compound; space group; case; method; remark; result
α-quartz silica; -; Ga_Si center, charge +1, spin 1, about C1 symmetry, nucleus: O with 2 Si at 1.59 to 1.64 Å, 2.48 Å from the atom with the most spin; DFT-HSE06; "HSE06, which gave the structure, may spread the hole too far; the sign means little, as η is near 1"; "¹⁷O quadrupole coupling constant -4.85 MHz; EFG asymmetry (Vxx − Vyy)/Vzz 0.97"
monoclinic hafnia; P21/c; H_i center, charge 0, spin 1/2, about C1 symmetry, nucleus: O with 1 H at 1.80 Å and 3 Hf at 2.07 to 2.15 Å, 1.8 Å from the atom with the most spin; r2SCAN on HSE06 geometries; this charge is never the stable one; "¹⁷O quadrupole coupling constant 1.22 MHz; Voronoi spin population of the atom 0.142 electrons"